Crystal	Theory	Remark	Result
melt-quenched amorphous zinc tin oxide (Zn₀.₇₇Sn₀.₂₃O₁.₂₃)	r2SCAN+rVV10	a learned potential made the glass	average BEC of O -2.06 e; average BEC of Sn 3.89 e; average BEC of Zn 2.12 e
melt-quenched amorphous Zr₀.₃₅Ta₀.₂₈Nb₀.₂₇Ge₀.₁Ox	r2SCAN+rVV10	a learned potential made the glass	average BEC of Ge 4.00 e; average BEC of Nb 5.84 e; average BEC of O -2.44 e; average BEC of Ta 5.98 e; average BEC of Zr 5.47 e
melt-quenched amorphous Si₀.₇₁Zr₀.₂₃P₀.₀₆Ox	r2SCAN+rVV10	a learned potential made the glass; the cells have voids	average BEC of O -1.80 e; average BEC of P 3.52 e; average BEC of Si 3.38 e; average BEC of Zr 4.40 e
amorphous Sn74Zn26 oxide	r2SCAN+rVV10	a learned potential made the glass	average BEC of O -2.07 e; average BEC of Sn 4.07 e; average BEC of Zn 2.28 e